DFT results

TiOsIrIn (space group F-43m) by DFT (r2SCAN) => volume 15.7 Å³/atom